DFT results

formula & symmetry & system & functional & remark & base-10 logarithm of the number of vacancies per host atom needed to bind half of the argon atoms at 100 °C & base-10 logarithm of the number of vacancies per host atom needed to bind half of the argon atoms at 400 °C & base-10 logarithm of the number of vacancies per host atom needed to bind half of the argon atoms at 800 °C \\
\hline
orthorhombic ZrSi2 & Cmcm, No. 63 & Ar at a vacancy trap on the Si sublattice, energetically most favorable Si site & r²SCAN & not checked against measurements; includes the vacancy's move to another kind of site & -49.6 & -27.7 & -17.5 \\
tetragonal TiAlN2 & I41/amd, No. 141 & Ar at a vacancy trap on the Ti sublattice & PBEsol on rescaled r2SCAN geometries & not checked against measurements; the small cell strains the interstitial, raising its energy; the lone vacancy reconstructs, with one Al atom moved from its own site to a site of Ti & -68.0 & -37.7 & -23.6 \\
tetragonal Ti2N & P42/mnm, No. 136 & Ar at a vacancy trap on the N sublattice & r2SCAN+rVV10 on rescaled r2SCAN geometries & not checked against measurements & -14.5 & -7.9 & -4.8 \\